Calculated properties

NbV3O8 in No. 6, neutral point defect Va_O (site 8 of 8), relative to the pure elements, supercell of 24 atoms / HSE06 (remark: doubtful: it includes the strain energy of another functional's geometry) / defect formation energy 4.23 eV
MgMn2Rh3 in No. 123 / r²SCAN / lattice constant a 3.034 Å / lattice constant c 9.200 Å